Computed values

At the LAK on r²SCAN geometries level, an O atom (bonded to 1 In, 1 Ga and 1 Zn; 2.39 Å from the defect) at interstitial H (charge -1; as H on metal; nearest metals Ga at 1.7 Å, Ga at 1.8 Å, Ga at 2.5 Å, In at 2.8 Å and Ga at 3.2 Å) in a-InGaZnO4 (cooling rate 270 K/ps) (remark: such values missed their lab check; a learned potential made the glass; usually not the lowest form at this charge; includes a lasting rearrangement of the glass) shows a C_Q(¹⁷O) of 4.15 MHz.